r2SCAN meta-GGA gives Sr2AlIrSbO3 [P4/nmm] a volume of 16.1 Å³/atom.
r2SCAN meta-GGA gives WCo6Ga [Fm-3m] a magnetic moment of 0.00 μB/atom.
r2SCAN meta-GGA predicts that the (010) surface of ZrNb2C3 [Immm] has a surface energy of 1.60 J/m2.
r2SCAN meta-GGA predicts that Sc7Zn3B12 [No. 47] has a volume of 11.2 Å³/atom.
r2SCAN+U gives K3Ni2O4 [Cmcm] a density of 3.45 g/cm³ and an energy above competing phases of -11 meV/atom.
r2SCAN+rVV10 gives CuCo2P2N5 [No. 36] a density of 5.26 g/cm³, an energy above competing phases of -22 meV/atom and a cohesive energy of 4.81 eV/atom.
DD-r2SCANH with spin-orbit coupling gives BaPbV2O7 [P21/c] an excess of the least direct gap over the band gap by DD-r2SCANH of 0.04 eV.
PBEsol+U gives CaCrP2O7 [No. 14] (remark: without LO-TO splitting) a highest zone-center phonon of 1169 cm-1.
DFT (PBEsol) predicts that α-titanium monoxide [No. 12] has a calculated band gap of 0.00 eV.
HSE06+D3 gives Na2MgSn [No. 194] a calculated least direct gap of 0.76 eV, a density of 3.08 g/cm³ and an energy above competing phases of 23 meV/atom.
Meep, on r2SCAN gives V7Si2N10 [No. 194] a wire-grid extinction ratio at 248 nm of 39.7 dB and a wire-grid transmittance at 248 nm of 43 %.
r2SCAN meta-GGA gives the (010) surface of BaTi2O5 [Cmcm] a surface energy of 0.43 J/m2.
r2SCAN meta-GGA gives TaNbO3F3 [No. 160] a formation energy of -3.19 eV/atom.
a learned potential, on a structure that the potential relaxed and DFT didn't gives In4O [No. 217] a volume by a learned potential, on a structure that it relaxed and DFT didn't of 24.35 Å³ per atom, a formation energy by a learned potential, on a structure that it relaxed and DFT didn't of -0.336 eV per atom and an energy above rivals by a learned potential, on a structure that it relaxed and DFT didn't of 304 meV per atom.
r2SCAN, with HSE06's ε∞ gives Gd9Ti6NbO28 [No. 6] a highest vibration at Γ, with the longitudinal shift of 806 cm⁻¹ and a largest principal refractive index of 2.20.
Boltzmann equation in r2SCAN gives CrSi2O5 [No. 62] (temperature: 300) (remark: without scattering by spins) a mean lattice thermal conductivity at 300 K by the Boltzmann equation in r2SCAN of 4.10 W/(m K), a lattice thermal conductivity in its worst direction at 300 K by the Boltzmann equation in r2SCAN of 1.43 W/(m K) and a ratio of the best direction's lattice thermal conductivity to the worst's at 300 K by the Boltzmann equation in r2SCAN of 5.24.